Calculated properties

With r2SCAN, we obtain for DyCoC2 in Amm2 a product of resistivity and electron mean free path along the least favourable axis of 34.8 ×10⁻¹⁶ Ω m². Calculations on tetragonal LiMgInF₆ in #102 with HSE06 yield a calculated bandgap of 7.63 eV. Calculations on monoclinic MgRh in #12 with r2SCAN yield an ε2^inter(3 eV) of 11 and an ε2^inter(5 eV) of 6.7. Calculations on monoclinic Nd₄Cu₂O₇ in #12 with r2SCAN shifted to the HSE06 gap (remark: 4f levels left out) yield a direct absorption edge (α = 1 μm⁻¹) of 3.55 eV, a calculated onset–gap separation (E_onset − E_gap) of 0.34 eV, a direct absorption edge (α = 10 μm⁻¹) of 3.91 eV, a direct-transition absorption coefficient α(589 nm) of 0.00 per μm and a theoretical maximum power conversion efficiency of a 0.5 μm thick solar cell from direct absorption of 0.8 %. With HSE06, we obtain for KNa2PrCl6 in R3 (remark: 4f levels left out) a calculated smallest valence-to-conduction band separation at the same k-point of 6.50 eV. Calculations on Tl4CaU3O12 in Im-3m with r2SCAN shifted to the HSE06 gap yield a direct absorption edge (α = 10 μm⁻¹) of 3.75 eV, a direct-transition absorption coefficient α(589 nm) of 0.00 per μm and a theoretical maximum power conversion efficiency of a 0.5 μm thick solar cell from direct absorption of 1.5 %. With HSE06, we obtain for CaInMo2O8 in I-4 a calculated smallest valence-to-conduction band separation at the same k-point of 1.80 eV. Calculations on Cs2KSr2Cl7 in I4/mmm with r2SCAN+rVV10 yield an energy separation between the two highest valence bands of 0.00 eV. With r2SCAN, we obtain for monoclinic Li₂UTi₂Se₆ in #12 a mean Li Bader volume of 3.9 Å^3, a mean U Bader volume of 20.3 Å^3, a mean Ti Bader volume of 10.6 Å^3 and a mean Se Bader volume of 32.6 Å^3. With r2SCAN, we obtain for hexagonal MnPtGe in #187 a mean atomic volume of 15.5 A^3/atom. With HSE06, we obtain for (C6H10N2)Cl2 in P-1 a calculated smallest valence-to-conduction band separation at the same k-point of 5.25 eV and a calculated band gap including spin-orbit coupling of 5.00 eV. With r2SCAN, we obtain for tetragonal MgZrGa in #139 a first-neighbor distance r(Zr–Ga) of 2.75 Å and a Mg–Mg nearest-neighbor distance of 2.82 Å. With r2SCAN, we obtain for cubic V in #229 a spectral reflectance R(λ) at 450 nm of 50 %, a spectral reflectance R(λ) at 550 nm of 53 %, a spectral reflectance R(λ) at 633 nm of 49 % and a spectral reflectance R(λ) at 650 nm of 49 %. With r2SCAN+U, we obtain for CaV2O4 in P21/m a number of 3d electrons per vanadium atom in filled states of 3.2, a mean energy of the filled vanadium 3d states measured from the valence band edge of -2.52 eV, a number of 2p electrons per oxygen atom in filled states of 5.1 and a mean energy of the filled oxygen 2p states measured from the valence band edge of -4.31 eV. With r2SCAN+U, we obtain for monoclinic NbVO₄ in #14 a mean Nb Bader volume of 8.8 Å^3, a mean V Bader volume of 8.0 Å^3 and a mean O Bader volume of 12.5 Å^3. Calculations on hexagonal Cs₇O in #187 with r2SCAN yield a real part of the dielectric function at 633 nm of -0.38 and an ε2 at 633 nm of 0.57. Calculations on SrZn2Ga5 in Immm with r2SCAN yield an average Bader charge of Sr of 1.39 e, an average Bader charge of Zn of -0.15 e and an average Bader charge of Ga of -0.22 e. With r2SCAN+rVV10, we obtain for triclinic C₂₁H₃₄O₄SSi in #1 a main component Vzz of the EFG tensor at Si of 4.41 ×10²¹ V/m², an EFG asymmetry (Si) of 0.15, a main component Vzz of the EFG tensor at S of -2.19 ×10²¹ V/m², an EFG asymmetry (S) of 0.51, a magnitude of the S quadrupole coupling constant of 3.68 MHz and a highest zero-field quadrupole resonance frequency of the S nuclei of 1.92 MHz. Calculations on 1T-HfS₂ with r2SCAN+rVV10 yield a mean Hf Bader volume of 12.0 Å^3 and a mean S Bader volume of 27.6 Å^3. With r2SCAN, we obtain for BaF3 in Pmmn an average Bader charge of Ba of 1.74 e and an average Bader charge of F of -0.58 e. Calculations on tetragonal VMo₂ in #139 with r2SCAN yield a mean interband ε″ (800–2500 nm) of 40. Calculations on NiPd3Cu12 in P4/mmm with r2SCAN yield a mean interband ε″ (800–2500 nm) of 22. Calculations on tetragonal EuScGe in #139 with r2SCAN yield a shear modulus G of 37.8 GPa, a tensile modulus of 91.0 GPa, a ν of 0.20, a density ρ of 5.82 g/cm^3, a bulk modulus of 51.2 GPa and a universal anisotropic index of 0.31. With r2SCAN, we obtain for tetragonal Cu₄Au₄Ge in #139 a mean atomic volume of 15.0 A^3/atom. With r2SCAN, we obtain for rhombohedral Ba₂PdAuAl₆ in #166 an average Bader charge of Ba of 1.20 e, an average Bader charge of Pd of -3.71 e, an average Bader charge of Au of -2.73 e and an average Bader charge of Al of 0.68 e. With r2SCAN, we obtain for orthorhombic SrCaCuGe₂Si in #69 a DOS(EF) of 0.15 per eV per atom. Calculations on orthorhombic RuSbAs in #31 with r2SCAN shifted to the HSE06 gap yield a static refractive index n(0) of 4.37, an ε∞ of 19.1, a real part of the complex refractive index at 589 nm of 4.77, a birefringence Δn at long wavelengths of 0.619, an optical birefringence at 589 nm of 0.434 and a direct absorption edge (α = 1 μm⁻¹) of 1.21 eV. With r2SCAN, we obtain for Mg2Ag7Zn2 in Imm2 an average Bader charge of Mg of 1.57 e, an average Bader charge of Ag of -0.50 e and an average Bader charge of Zn of 0.17 e. Calculations on cubic CuAu in #221 with r2SCAN yield an ε2^inter(3 eV) of 5.9 and an ε2^inter(5 eV) of 4.2. With r2SCAN, we obtain for ScZr2Ir3 in P-3m1 a mean Sc Bader volume of 9.8 Å^3, a mean Zr Bader volume of 12.5 Å^3 and a mean Ir Bader volume of 23.5 Å^3. Calculations on YScO3 in Imma with r2SCAN yield a mean Y Bader volume of 13.2 Å^3, a mean Sc Bader volume of 8.1 Å^3 and a mean O Bader volume of 13.8 Å^3. With r2SCAN, we obtain for tetragonal Sr₂PdGa₃Al₄ in #115 a DOS(EF) of 0.31 per eV per atom.